When Be on the Ga site (site 2 of 2) in CaGa4O7 (calcium gallium oxide) (space group #15) (1 of 8 replaced) is calculated with PBEsol, the net spin magnetic moment per cell is 1 μB and the maximum atom-resolved spin moment is 0.161 μB.
When Sc substituting for Pt in half-Heusler TiPtGe (space group F-43m) (1 in 8) is calculated with r2SCAN, the net spin magnetic moment per cell is 3.001 μB and the maximum atom-resolved spin moment is 0.612 μB.
We ran HSE06 on Sn on the P site (4-fold site) in CsCd4P3 (cesium cadmium phosphide) (space group #123) (1 of 12 replaced) (remark: doubtful) and found that its net spin magnetic moment per cell is 1 μB.
We ran rVV10 on a neutral N interstitial in Mg3HfTi2N6 (magnesium hafnium titanium nitride) (space group #12) (48-site supercell) and found that its net spin magnetic moment per cell is 1 μB and its maximum atom-resolved spin moment is 0.283 μB.
When N on the O site in Ba2YAuO6 (barium yttrium gold oxide) (space group #225) (1 of 24 replaced) is calculated with mTASK, the net spin magnetic moment per cell is 0.994 μB and the maximum atom-resolved spin moment is 0.684 μB.
When Cl on the Se site (3-fold site) in gamma-Sr2GeSe4 (1 of 16 replaced) is calculated with r2SCAN, the net spin magnetic moment per cell is 1 μB and the maximum atom-resolved spin moment is 0.244 μB.
When Br on the S site in Ni5GeS2 (space group #139) (1 of 8 replaced) is calculated with LDA (remark: doubtful), the net spin magnetic moment per cell is 0.004 μB.
When Mn on the B site in Mg3BN3 (magnesium boronitride) (space group #123) (1 of 8 replaced) is calculated with r2SCAN, the net spin magnetic moment per cell is 0.000 μB.